| formula | space group | case | functional | remark | result |
|---|---|---|---|---|---|
| CuIn | - | (10-10) film, about 11 Å thick | MS0 | - | N(E) within ~0.2 eV of EF 0.414 states/eV per atom |
| yttrium monosulphide | - | (001) film, about 11 Å thick | DFT (PBEsol) | - | N(E) within ~0.2 eV of EF 0.511 states/eV per atom |
| UAl3 | Pm-3m | (111) surface, 4.9 Å film | PBEsol+SOC | not the ground state | N(E) within ~0.2 eV of EF 1.790 states/eV per atom; largest local magnetic moment (spin contribution) 1.816 Bohr magnetons; maximum absolute local orbital moment 1.910 Bohr magnetons |
| LaZnAsN | P63mc, hexagonal | - | HSE06 hybrid DFT | - | N(E) within ~0.2 eV of EF 0.700 states/eV per atom |
| Sc5SiSe4 | - | (100) film, about 9 Å thick ({310} on the underlying cubic axes), with S for the outermost Se | HSE06 hybrid DFT | - | N(E) within ~0.2 eV of EF 0.370 states/eV per atom |
| Pt8PdAl2 | C2/m, monoclinic | (001) surface plane, 17.8 Å film | vdW-DF3-opt2 | - | N(E) within ~0.2 eV of EF 0.808 states/eV per atom |
| TaCo4Al5 | P4/mmm | (110) surface, 4.0 Å film | mBEEF | - | N(E) within ~0.2 eV of EF 0.754 states/eV per atom |
| Ti5MoCu2 | I4/mmm, tetragonal | - | HSE06 hybrid DFT | - | N(E) within ~0.2 eV of EF 0.920 states/eV per atom |